Computed values

formula  method  volume per atom [Å³ per atom]
CsCl-type SiRu  DFT-PBE  13